First-principles data

- o-HfO2 in Pca21, H_i, charge 0, spin 1/2, about C1 symmetry, nucleus: H with 1 O at 1.05 Å and 3 Hf at 2.30 to 2.54 Å, part of the defect and with the most spin: DD-PBE0 on HSE06 geometries (remark: this charge is never the stable one; the electron may be partly the host's own) ¹H isotropic hyperfine coupling constant 54.9 MHz, T(¹H) (A∥ = A_iso + 2T) 22.0 MHz, spin density integrated over the atom's Voronoi cell 0.279 electrons
- reaction AlH3(N(CH3)3)* → AlH3* + N(CH3)3* on Al/Ni-terminated NiAl(110) precovered with 3.2 CH2CHCH2 per nm², 0.94 nm² surface supercell: r2SCAN+rVV10//rev-vdW-DF2 (remark: the same calculation in rev-vdW-DF2 missed its lab check on clean surfaces' barriers; only an estimate, as no saddle converged) activation barrier relative to the adsorbed reactant 0.58 eV, energy of the activated complex relative to the reactant in the gas phase -1.28 eV
- amorphous In-Ga mixed oxide with a molar In-to-Ga ratio of 1:2, O atom (bonded to 3 In and 1 Ga; to 2 In and 1 Ga without the defect; 2.74 Å from the defect) at an O vacancy (charge +2; the missing O was bonded to 4 In; nearest metals In at 2.0 Å, In at 2.2 Å, In at 2.5 Å, Ga at 3.2 Å and In at 3.5 Å): r²SCAN (remark: not checked against measurements; a learned potential made the glass; includes a lasting rearrangement of the glass; without the cell's charged background, about 0.2 eV higher per unit of positive charge; with the core hole its sign may differ) initial-state O 1s binding energy relative to the average for oxygen in the defect-free film -0.10 eV, defect-induced initial-state shift in the O 1s binding energy of the same atom 0.43 eV
- polar orthorhombic Hf0.5Zr0.5O2 (space group Pca2_1) with 12.5% of the cations replaced by Ga and 12.5% by Nb, 0 GPa, one Hf12Zr12Ga4Nb4O64 quasirandom supercell, lowest of the unconstrained ferroelectric switching paths found, 32 formula units: GGA-PBEsol (remark: not checked against measurements; the saddle is unconfirmed) polarization switching barrier 6.3 meV per formula unit
- Ti:Hf0.5Zr0.5O2 in the antipolar Pbca phase, 6.25 cation% Ti, in-plane lattice fixed to the polar phase's (001) plane at -1% biaxial strain, most stable orientation of this phase, one Hf15Zr15Ti2O64 special quasirandom structure: r2SCAN+rVV10 (remark: not checked against measurements) shortest edge length of the pseudo-cubic unit cell 4.968 Å, intermediate pseudocubic lattice parameter 5.070 Å, largest pseudocubic lattice parameter 5.190 Å
- manganese adatom on molybdenum (110): RPBE (remark: the same calculation in r2SCAN+rVV10 missed its lab check on barriers) Ed (hopping, easiest direction) 0.256 eV
- the reactant complex of the gas-phase reaction HfCl4 + cyclo[OSiH2OSiH2OSiH2] → Hf(OSiH2OSiH2OSiH2Cl)Cl3, singlet; second reactant: a molecular model of a siloxane ring of three Si; surface modeled: silica: ωB97X-D3(BJ) entropy relative to the separated reactants at 298 K and 1 bar -150.2 J/(mol K), q_Hirshfeld (first reactant fragment) -0.09 e
- amorphous InGaZnO4 (cooled at 270 K/ps), Ga atom (bonded to 4 O; 3.61 Å from the defect) at an O vacancy (charge +2; the missing O was bonded to 1 In, 1 Ga and 2 Zn; nearest metals Ga at 2.2 Å, In at 2.4 Å, Zn at 2.7 Å, Zn at 2.9 Å and Ga at 3.3 Å): r²SCAN (remark: such values missed their lab check; a learned potential made the glass) gallium-71 quadrupolar coupling C_Q 7.4 MHz, electric-field-gradient (EFG) asymmetry η 0.45